First-principles data

When TiIn3N4 (Pm-3m) is calculated with LDA, the formation enthalpy is -0.29 eV atom⁻¹.
When CsK2Sb (Fm-3m) is calculated with PBEsol, the formation enthalpy is -0.42 eV atom⁻¹.